Mo4ReS9Te (Cm), nanosheet, thickness 1 layer
functional: LDA
remark: doubtful
work function: 4.0 eV